When Be on Ga's site next to Ge on Ga's site in β-Ga2O3 [C2/m] (charge +1, spin 1/2, on the Ga site with 4 O at a mean 1.84 Å and the Ga site with 4 O at a mean 1.84 Å, about C1 symmetry, nucleus: Be with 4 O at 1.60 to 1.90 Å, part of the defect, 1.9 Å from the atom with the most spin) is calculated with PBEsol on HSE06 geometries, the isotropic part of the beryllium-9 hyperfine coupling tensor is 2.33 MHz, the axial hyperfine constant (A∥ − a_iso)/2 of the ⁹Be nucleus is -0.74 MHz, the CQ(⁹Be) is 0.92 MHz and the integrated spin magnetization in the atom's Voronoi volume is -0.006 electrons.